DFT results

Task: estimate the PET-OMat-S (machine-learned potential) result for Cd2Zn3S4Se in Imm2.
Answer: shear modulus (Hill average) 24.99 GPa, Young's modulus (Hill average) 65.73 GPa, Poisson's ratio (Hill average) 0.315, longitudinal speed of sound in a polycrystal 4.529 km/s, transverse speed of sound in a polycrystal 2.353 km/s and elastic Debye temperature 275.2 K

Task: estimate the HSE06+D3(BJ) result for hexagonal WVS2Se2 in P-6m2.
Answer: shear modulus (Hill average) 47.57 GPa, Young's modulus (Hill average) 115.8 GPa, elastic constant C11 221.5 GPa, elastic constant C12 61.54 GPa, elastic constant C13 12.61 GPa and elastic constant C33 83.61 GPa

Q: What does SevenNet-0+D3(BJ) (machine-learned potential) give for orthorhombic AlIn3O4Cl4 in Fmm2?
A: The shear modulus (Hill average) is 19.96 GPa, the Young's modulus (Hill average) is 49.68 GPa, the highest zone-centre vibration of the computed cell is 622.9 cm⁻¹, the energy of mixing from InOCl and AlOCl in the Pmmn structure is 28.05 meV/atom and the Poisson's ratio (Hill average) is 0.244.

Q: What does DFT-PBEsol give for tetragonal Mg2NbRh4In in P4/mmm?
A: The shear modulus (Hill average) is 70.94 GPa, the Young's modulus (Hill average) is 187.2 GPa, the elastic constant C11 is 275.9 GPa, the elastic constant C12 is 97.06 GPa, the elastic constant C13 is 151.2 GPa and the elastic constant C33 is 205.1 GPa.

Task: estimate the SevenNet-0 (machine-learned potential) result for rhombohedral KHI2 in R-3m (remark: doubtful: it relaxed to a cell whose proportions differ from the given one's by over 8%).
Answer: shear modulus (Hill average) 1.94 GPa, Young's modulus (Hill average) 5.29 GPa, elastic constant C11 7.69 GPa, elastic constant C12 3.43 GPa, elastic constant C13 7.19 GPa and elastic constant C33 17.84 GPa

Q: What does PET-OMAD-S (machine-learned potential) give for rhombohedral CdZnSeTe in R3m?
A: The shear modulus (Hill average) is 18.33 GPa, the Young's modulus (Hill average) is 48.96 GPa, the elastic constant C11 is 79.73 GPa, the elastic constant C12 is 37.53 GPa, the elastic constant C13 is 31.34 GPa and the elastic constant C33 is 86.04 GPa.

Task: estimate the DFT-PBEsol result for GaBN2 in Cm.
Answer: shear modulus (Hill average) 162.4 GPa, Young's modulus (Hill average) 402.5 GPa, highest zone-centre vibration of the computed cell 1013 cm⁻¹, energy of mixing from GaN and BN in the P63mc structure 342.8 meV/atom, Poisson's ratio (Hill average) 0.239 and Vickers hardness (empirical estimate) 24.52 GPa

Q: What does PET-OMAD-S (machine-learned potential) give for rhombohedral NaSr2RbCl6 in R3?
A: The shear modulus (Hill average) is 9.78 GPa, the Young's modulus (Hill average) is 25.43 GPa, the elastic constant C11 is 33.90 GPa, the elastic constant C12 is 19.90 GPa, the elastic constant C13 is 13.47 GPa and the elastic constant C33 is 30.28 GPa.

Task: estimate the SevenNet-0 (machine-learned potential) result for rhombohedral RbRhS2 in R-3m.
Answer: shear modulus (Hill average) 26.40 GPa, Young's modulus (Hill average) 68.19 GPa, elastic constant C11 99.62 GPa, elastic constant C12 45.13 GPa, elastic constant C13 29.25 GPa and elastic constant C33 87.80 GPa

Q: What does MACE-MPA-0 (machine-learned potential) give for orthorhombic Rb2NbCl3F in Immm?
A: The shear modulus (Hill average) is 11.15 GPa, the Young's modulus (Hill average) is 28.76 GPa, the Poisson's ratio (Hill average) is 0.290, the longitudinal speed of sound in a polycrystal is 3.332 km/s, the transverse speed of sound in a polycrystal is 1.813 km/s and the elastic Debye temperature is 200.2 K.

Q: What does MACE-MPA-0 (machine-learned potential) give for cubic Ti7Ge in Pm-3?
A: The shear modulus (Hill average) is 25.02 GPa, the Young's modulus (Hill average) is 69.88 GPa, the elastic constant C11 is 139.3 GPa, the elastic constant C12 is 99.01 GPa, the elastic constant C44 is 28.94 GPa and the Poisson's ratio (Hill average) is 0.396.

Task: estimate the DFT-PBEsol result for trigonal Ba2SrS3 in P-3m1.
Answer: shear modulus (Hill average) 28.15 GPa, Young's modulus (Hill average) 70.74 GPa, elastic constant C11 82.85 GPa, elastic constant C12 26.60 GPa and elastic constant C13 35.09 GPa